Computed values

Crystal & Symmetry & System & Functional & Remark & Result \\
\hline
Sc-doped CaTiO$_{3}$ perovskite with 1 Sc on Ti sites and 1 interstitial hydrogen per 8 f.u. & - & lowest arrangement found, stress-free, space group P1, pseudocubic axes a ≤ b ≤ c & DFT-PBEsol & the same calculation in r2SCAN+rVV10 missed its lab check; the cell is polar, so this may be a frozen ferroelectric's response & soft-mode frequency along a 126 cm-1; soft-mode frequency along b 65 cm-1; soft-mode frequency along c 150 cm-1; soft-mode share of the ionic permittivity along a 0.30; soft-mode share of the ionic permittivity along b 0.76; soft-mode share of the ionic permittivity along c 0.10 \\
gas-phase ion-pair formation e⁻ + CoH(iPr-amd) → CoH⁻ + iPr-amd⁺ (rearranged) + e⁻ & - & iPr-amd: N,N'-diisopropylacetamidinato & ωB97M-V//ωB97X-D3(BJ) & not checked against measurements; a ground state's spin is unsure & thermochemical threshold energy at 0 K 8.54 eV \\
reaction Ru(cymene)(chd)* → Ru(cyclo[C(CH(CH2)(CH3))CHCHC(CH3)CHCH])(chd)* + H* on Ru(10-15) precovered with 11.8 H per nm² & - & 1.69 nm² cell, chd: 1,3-cyclohexadiene, cymene: p-cymene & harmonic transition-state theory on RPBE//rev-vdW-DF2 & an adsorbate's ring lies on the surface, and has nearly left its metal; an adsorbed state may be short-lived; it may split as it lands; the barrier may be far too high, as the path may not begin at the reactant's lowest pose; may be too fast, as any rise to the separated fragments isn't counted; the reactant is unbound in this method, so this means little & log10 of the forward rate constant in s⁻¹ (200 °C) -0.9; log10 of the forward rate constant in s⁻¹ (300 °C) 1.3; log10 of the forward rate constant in s⁻¹ (400 °C) 2.9 \\
a Si vacancy near the interface of HfO2/SiO2 on Si(110) & - & 4.4 Å into the Si from interface 4, the lower (110) face of Si against SiO2, at a site bonded to 4 Si & TASK & one site in one model; a nearby site is lower; a lower state of another sort isn't counted; a broken-symmetry spin state; the same calculation in HSE06 missed its lab check & transition level above valence band of Si (0/-1) 0.50 eV \\
bulk InP (F-43m) in which 3.12% of the indium sites are occupied by gallium (impurity density 6.1×10²⁰ cm⁻³) & - & periodic array of neutral dopants, at the undoped r2SCAN+rVV10 lattice, no spin-orbit coupling & DFT-r2SCAN & not checked against measurements & dopant scattering potential for electrons (rms matrix element times cell volume, between states 0.93 Å⁻¹ apart and 0.90 eV from the band edge) 66 eV Å³ \\
As on Ga's site near the interface of Al2O3 on cation-terminated In0.5Ga0.5As(001) & - & 3.1 Å into the In0.5Ga0.5As from interface 1, the upper cation-terminated (001) face of In0.5Ga0.5As against Al2O3 & DFT-r2SCAN & one site in one model; one charge is only metastable; the same calculation in HSE06 missed its lab check & transition level above valence band of In0.5Ga0.5As (+2/+1) -0.02 eV \\
CHOH adsorbate on Rh(111) with an existing adlayer of 1.9 C5H4Me per nm² & - & 1.57 nm² cell & rev-vdW-DF2 & - & net Bader charge on the adsorbate -0.17 e; work function change on adsorption 0.15 eV; highest harmonic wavenumber of the adsorbate 3239 cm-1 \\
clean α-Fe$_{2}$O$_{3}$(01-12) & - & reaction Fe(HCOO)3* + 3 H* (on O) → Fe vacancy holding 3 H + Fe(HCOO)3(g) at a top Fe atom (originally bonded to 5 O), 1.35 nm² cell & rev-vdW-DF2//r2SCAN+rVV10 & not checked against measurements; a state may be metastable; the last uptake includes an O atom's return to its site & desorption energy of the etch product 3.64 eV \\
tantalum & Im-3m & random distribution of Rh on the Ta sublattice, 3.0 per 100 lattice sites, atoms at rest, averaged over directions & LDA + Kubo-Greenwood on PBEsol geometries & - & residual resistivity 7.4 μΩ cm; residual resistivity per defect concentration 2.5 μΩ cm per % of sites \\
cleavage of hydrogen from surface-bound SiH$_{2}$Br$_{2}$, with SiHBr$_{2}$ and H both staying adsorbed, on Mo$_{5}$Si$_{3}$(110) terminated by silicon & - & - & harmonic transition-state theory on rev-vdW-DF2 & this method missed its lab check on barriers; it probably has a faster way to split; no saddle was found on the path & log10 of the forward rate constant in s⁻¹ (200 °C) 12.9; log10 of the forward rate constant in s⁻¹ (300 °C) 13.0; log10 of the forward rate constant in s⁻¹ (400 °C) 13.1; log10 of the backward rate constant in s⁻¹ (300 °C, per site at unit coverages) 6.4; log10 of the reaction probability per collision from the gas (300 °C) 0.0 \\
gaseous SnCl2Br & - & name: bromodichlorotin & binary-encounter-Bethe (BEB) theory on G0W0 levels//ωB97X-D3(BJ) & not checked against measurements & electron-impact ionization rate coefficient (Maxwellian electrons, kT = 2 eV) 3.8e-16 m³/s; electron-impact ionization rate coefficient (Maxwellian electrons, kT = 3 eV) 3.4e-15 m³/s; electron-impact ionization rate coefficient (Maxwellian electrons, kT = 5 eV) 2.3e-14 m³/s; electron-impact ionization rate coefficient (Maxwellian electrons, kT = 10 eV) 1.2e-13 m³/s \\
rutile GeO2 & P42/mnm & Y on Ge's site, charge +1, spin 1, about C2v symmetry & r2SCAN on HSE06 geometries & - & net spin on all the Ge atoms -0.06 electrons; net spin on all the O atoms 2.07 electrons; net spin on all the Y atoms -0.01 electrons \\
rhombohedral perovskite lanthanum aluminate & - & C interstitial defect ($\mathrm{C_{i}}$), with the pure elements as reservoirs & r2SCAN with HSE06 band edges & a lower state may be missing; not checked against measurements & formation energy with Fermi level in mid gap 6.85 eV; most stable charge with Fermi level in mid gap 2 e \\
otherwise hydrogen-terminated Si(110) surface & - & band of the Si-H stretch of SiH bonded to three Si (one mode per cell) beside the reacting site before the step SiH2Cl2(g) → SiHCl2* + H* (at two bonded surface atoms (bare Ge and bare Ge)), 1.3 nm² cell & DFT-PBEsol & - & harmonic wavenumber 2075 cm-1 \\
pre-abstraction complex for WO$_{2}$Cl$_{2}$ + GeH$_{3}$ → WO$_{2}$Cl + GeH$_{3}$Cl (gas phase) & - & doublet & ωB97X-D3(BJ) & - & entropy at 298 K and 1 bar relative to the separated reactants -143.8 J/(mol K); W-Ge distance (additional bond between the two reactants) 2.80 Å; W-Ge Mayer bond order (additional bond between the two reactants) 0.45; total Hirshfeld charge on the first reactant's atoms -0.20 e; net spin population on the first reactant's atoms 0.54 \\
wurtzite-structure ZnO with 4.17% cation-site occupancy by yttrium and 2.08% charge-compensating metal-site vacancies & - & stress-free, one quasi-random Zn45Y2O48 cell & DFT-HSE06 & this method missed its lab check & theoretical band gap (counting any defect levels) 2.54 eV \\
amorphous In-Ga-Zn oxide (In:Ga:Zn = 2:3:1) & - & O atom (bonded to 1 In, 1 Ga and 2 Zn; 3.73 Å from the defect) at an O vacancy holding one H (charge +1; as H on metal; the missing O was bonded to 1 In, 2 Ga and 1 Zn; nearest metals Ga at 1.8 Å, Zn at 2.2 Å, In at 2.4 Å, Ga at 3.1 Å and Zn at 3.5 Å) & HSE06 on r2SCAN geometries & such values missed their lab check; a learned potential made the glass; includes a lasting rearrangement of the glass & quadrupole coupling C_Q of ¹⁷O -0.64 MHz \\
amorphous InGaZnO4 with 6.9 OH per nm² & - & band of the twist of SiH2 bonded to N and O (one mode per cell) at the reacting site before the step O-H* + O-SiH2(NEt2)* → (O)2SiH2* + HNEt2 (earlier: SiH2(NEt2)2 binds at O-H and loses NEt2 as HNEt2), 1.2 nm² cell & DFT-PBEsol & not checked against measurements; one small patch, and a learned potential made the glass; rough, from few k-points & infrared intensity (per cell, summed over both in-plane directions) 18 km/mol \\
gas-phase protolytic ligand exchange SiI(CH$_{3}$)$_{2}$(N(CH$_{3}$)$_{2}$) + HI → SiI$_{2}$(CH$_{3}$)(N(CH$_{3}$)$_{2}$) + CH$_{4}$ & - & - & ωB97X-D3(BJ) & - & Si-I distance (new bond in the first product) 2.42 Å; Si-I Mayer bond order (new bond in the first product) 1.14; Hirshfeld charge on the Si in the first product 0.32 e; H-C distance (new bond in the second product) 1.10 Å; H-C Mayer bond order (new bond in the second product) 1.00 \\
subsurface fluorine occupying an interstitial position in Al-terminated NiAl(100) & - & 1.5 F atoms/nm², most stable site 2.15 to 4.3 Å deep & rev-vdW-DF2 & - & largest displacement of a host atom 0.43 Å; strain energy of the host lattice 1.78 eV \\
diffusion of the pair of substitutional Sb and a vacancy on Si sites along the (131) twin boundary in C54 TiSi2 & - & with a the shortest axis and c the longest & DFT-PBEsol & not checked against measurements & segregation energy from the same defect in bulk TiSi2 (negative if bound) -1.30 eV \\
a-InGaO (In:Ga = 1:1) & - & H atom (neighbours In at 1.89 Å (which has 4 O), In at 1.99 Å (5 O); nearest O at 2.59 and 2.83 Å) at an O vacancy holding one H (charge 0; as H on metal; the missing O was bonded to 2 In and 1 Ga; nearest metals Ga at 2.0 Å, In at 2.0 Å, In at 2.1 Å, In at 3.7 Å and Ga at 3.7 Å) & DFT-r2SCAN & not checked against measurements; a learned potential made the glass; it may ionize in a larger cell; this form is never the stable one in HSE06 & isotropic ¹H hyperfine coupling 127 MHz; principal ¹H hyperfine value (smallest in size) 124 MHz; principal ¹H hyperfine value (middle in size) 125 MHz; principal ¹H hyperfine value (largest in size) 133 MHz \\
wet-etch step in which aqueous OH⁻ breaks the Ti-O bond of the TiO$_{2}$ cluster model Ti(OH)$_{3}$-OTi(OH)$_{3}$ & - & 6 further explicit waters, etchant at 1 mol/L, hydrolysis & ωB97M-V/SMD//B3LYP-D4 & this method missed its lab check; includes the metal's uptake of water; the metal may hold too few waters; forms with a further bridge, which can be much lower, were left out & electronic energy of the reactant complex relative to the separated reactants -136.1 kJ/mol; electronic energy of the transition state relative to the separated reactants (Ti-O breaks) -100.5 kJ/mol; electronic energy of the product complex relative to the separated reactants -107.9 kJ/mol \\
amorphous In-Ga-Zn oxide (In:Ga:Zn = 1:2:1) & - & In atom (bonded to 6 O; to 5 O without the defect; 3.60 Å from the defect) at an O vacancy holding one H (charge +1; as H on metal; the missing O was bonded to 1 In and 2 Ga; nearest metals Ga at 1.9 Å, In at 2.1 Å, Ga at 2.4 Å, Zn at 2.8 Å and In at 3.6 Å) & DFT-r2SCAN & such values missed their lab check, which had only other elements; a learned potential made the glass & quadrupole coupling C_Q of ¹¹⁵In 344 MHz; field-gradient asymmetry η 0.21 \\
Hf-for-Ta substitution in amorphous Ir$_{45}$Ta$_{55}$ & - & mean over sites & RPBE on r2SCAN geometries & the same calculation in r2SCAN missed its lab check; a learned potential made the glass; only 1 site gave a value; sites were chosen for an easy hop of the host's atom & activation energy of the vacancy hop relative to Ta's own (barrier difference less binding) -1.30 eV \\
4H-silicon carbide & - & Pt interstitial defect ($\mathrm{Pt_{i}}$), 4H polytype, neutral, averaged over directions & r2SCAN + T-matrix and Boltzmann transport & this method missed its lab check & lattice thermal conductivity at 300 K (1e17 defects/cm³) 422 W/(m K); lattice thermal conductivity at 300 K (1e18 defects/cm³) 381 W/(m K); lattice thermal conductivity at 300 K (1e19 defects/cm³) 251 W/(m K); lattice thermal conductivity at 300 K (1e20 defects/cm³) 95.3 W/(m K) \\
gaseous Se(SiMe3) & - & name: (trimethylsilyl)selenium & G0W0@ωB97X-D3(BJ)//ωB97X-D3(BJ) & not checked against measurements & binding energy of occupied level 7 (counted from the highest, with levels of like energy grouped) 11.6 eV; binding energy of occupied level 8 (counted from the highest, with levels of like energy grouped) 13.8 eV; binding energy of occupied level 9 (counted from the highest, with levels of like energy grouped) 14.1 eV; binding energy of occupied level 10 (counted from the highest, with levels of like energy grouped) 14.7 eV; binding energy of occupied level 11 (counted from the highest, with levels of like energy grouped) 15.7 eV; binding energy of occupied level 12 (counted from the highest, with levels of like energy grouped) 20.3 eV \\
aqueous cleavage of the Si-Si bond of SiF3-SiH2CH3 (a cluster model of carbon-doped silicon) by HF & - & 3 further explicit waters, etchant at 1 mol/L, associative path & ωB97M-V/C-PCM//B3LYP-D4 & this method missed its lab check & Gibbs energy of the reactant complex relative to the separated reactants (25 °C) 28.0 kJ/mol; Gibbs energy of the first transition state relative to the separated reactants (Si-F forms and H transfer, 25 °C) 34.8 kJ/mol; Gibbs energy of the intermediate relative to the separated reactants (adduct, 25 °C) 28.8 kJ/mol; Gibbs energy of the second transition state relative to the separated reactants (Si-Si breaks and 2 H transfers, 25 °C) 133.6 kJ/mol; Gibbs energy of the product complex relative to the separated reactants (25 °C) -96.2 kJ/mol \\
a-GaZnO (Ga:Zn = 2:1) & - & O atom (bonded to 2 Ga and 1 Zn; 2.85 Å from the defect) at an O vacancy holding one H (charge +1; as H on metal; the missing O was bonded to 3 Ga; nearest metals Ga at 1.8 Å, Ga at 1.9 Å, Ga at 2.8 Å, Ga at 3.5 Å and Ga at 3.7 Å) & HSE06 on r2SCAN geometries & such values missed their lab check; a learned potential made the glass; includes a lasting rearrangement of the glass & quadrupole coupling C_Q of ¹⁷O 6.13 MHz \\
substrate-free Hf$_{0.5}$Zr$_{0.5}$O$_{2}$ film with a thickness of 6 cation layers, cut parallel to the (111) plane of the polar Pca21 crystal & - & polar axis c, Hf and Zr in alternate planes, with 1 × (OH⁻ added on the positive face and H⁺ added on the negative face), doped with 1 Ti for Hf per 45 Å² cell, dopants in the outermost cation layer at the polarization's positive face & r2SCAN+rVV10 & this method missed its lab check & segregation energy from the film's middle (negative if favorable) -0.389 eV per Ti \\
amorphous In-Zn oxide (In:Zn = 1:2) & - & O atom (bonded to 4 Zn; 3.21 Å from the defect) at an O vacancy holding one H (charge +1; as H on metal; the missing O was bonded to 4 Zn; nearest metals Zn at 1.9 Å, Zn at 1.9 Å, Zn at 2.4 Å, Zn at 3.1 Å and Zn at 3.2 Å) & DFT-r2SCAN & not checked against measurements; a learned potential made the glass; without the cell's charged background, about 0.2 eV higher per unit of positive charge; with the core hole its sign may differ & initial-state O 1s binding-energy shift (relative to its element's mean in the defect-free film) -0.12 eV; initial-state O 1s binding-energy shift (relative to the same atom without the defect) -0.08 eV \\
layered hexagonal phase of AlN containing lithium at 8.33% and hafnium at 16.7% of the cation sites, constrained to stay flat & - & stress-free, one quasi-random Al36Hf8Li4N48 cell & HSE06 on r2SCAN+rVV10 geometries & this method missed its lab check & theoretical band gap (counting any defect levels) 2.62 eV \\